DFT results

Calculations on delta′-niobium mononitride with GAM yield an electronic DOS in a window of about ±0.4 eV centered on the Fermi energy of 0.213 states/eV per atom.

Calculations on Ti_{V} in NiV₂Se₆ [C2/m] (1 in 6) with rVV10 yield an electronic DOS in a window of about ±0.4 eV centered on the Fermi energy of 0.420 states/eV per atom.

With r2SCAN meta-GGA, we obtain for neutral Oᵢ in Ca₂RhPt₃ [R3̄m] (24-atom cell) an electronic DOS in a window of about ±0.4 eV centered on the Fermi energy of 0.472 states/eV per atom.

With r2SCAN meta-GGA, we obtain for a neutral Ni vacancy in La2Ni2Ga [Cmmm] (30-atom cell) an electronic DOS in a window of about ±0.4 eV centered on the Fermi energy of 0.755 states/eV per atom.

With HSE06 hybrid DFT, we obtain for As substituting for Nb in cubic perovskite BaNbO3 [Pm-3m] (1 in 7) an electronic DOS in a window of about ±0.4 eV centered on the Fermi energy of 0.151 states/eV per atom.

With r2SCAN+SOC, we obtain for C_{N} in ZrTiN [Pmmn] (1 in 8) an electronic DOS in a window of about ±0.4 eV centered on the Fermi energy of 0.657 states/eV per atom.

With HSE06 hybrid DFT, we obtain for Al_{Si} (next to 4 Co and 6 Si) in MoRuCoSi₃ [R3m] (1 in 18) an electronic DOS in a window of about ±0.4 eV centered on the Fermi energy of 0.259 states/eV per atom.

Calculations on Nb₃WMo₄ [P4/mmm] with TM yield an electronic DOS in a window of about ±0.4 eV centered on the Fermi energy of 0.587 states/eV per atom.

With HSE12s, we obtain for neutral Geᵢ in La₆Ge₂AsTe₃ [P1̄] (36-atom cell) an electronic DOS in a window of about ±0.4 eV centered on the Fermi energy of 0.252 states/eV per atom.

With r2SCAN meta-GGA, we obtain for Nb_{Ag} in α′-Ag₃In [Pm3̄m] (1 in 24) an electronic DOS in a window of about ±0.4 eV centered on the Fermi energy of 0.312 states/eV per atom.

Calculations on a neutral Zn-on-La antisite in La2Zn4GaAl3 [P-4m2] (30-atom cell) with r2SCAN meta-GGA yield an electronic DOS in a window of about ±0.4 eV centered on the Fermi energy of 0.309 states/eV per atom.

Calculations on Mg₆InGa₅ [C2/m] with r2SCAN+D3(BJ)-ATM yield an electronic DOS in a window of about ±0.4 eV centered on the Fermi energy of 0.317 states/eV per atom.

Calculations on Ru₃Pt [P6₃/mmc] with HSE06 hybrid DFT yield an electronic DOS in a window of about ±0.4 eV centered on the Fermi energy of 0.819 states/eV per atom.

With HSE06 hybrid DFT, we obtain for Ge_{Ga} in Ti₃GaC [R3̄m] (1 in 7) an electronic DOS in a window of about ±0.4 eV centered on the Fermi energy of 0.460 states/eV per atom.

Calculations on HfPt₃Se₅Te₃ [P3m1] with r2SCAN+rVV10 yield an electronic DOS in a window of about ±0.4 eV centered on the Fermi energy of 0.280 states/eV per atom.

Calculations on Mg₄Bi₃ [I4̄3d] with GGA-PBEsol yield an electronic DOS in a window of about ±0.4 eV centered on the Fermi energy of 0.496 states/eV per atom.